DFT results

Formula  Space group  Case  Functional  Incompressibility [GPa]
Cd3Zn3SeSTe4  P1  2:2 superlattice  PET-MAD-S 1.6 (machine-learned potential)  46
Zr2TaVN2  P4mm  -  PET-OMat-S (machine-learned potential)  204